Simulation summary

GGA-PBEsol run on HfRhAu2 in P4/mmm finished: stiffness matrix element C13 = 175.8 GPa, stiffness matrix element C33 = 246.0 GPa, stiffness matrix element C44 = 78.15 GPa, Voigt-Reuss-Hill Poisson ratio ν_VRH = 0.380, longitudinal wave speed cL in a polycrystal = 3.998 km/s, transverse elastic wave velocity in the polycrystal = 1.761 km/s
r²SCAN run on Ga4NP2Sb in P3m1, no. 156, [1-100] axis strained by +2%, remaining dimensions unchanged finished: lowest zone-center optical phonon frequency (negative if imaginary) = 47.71 cm⁻¹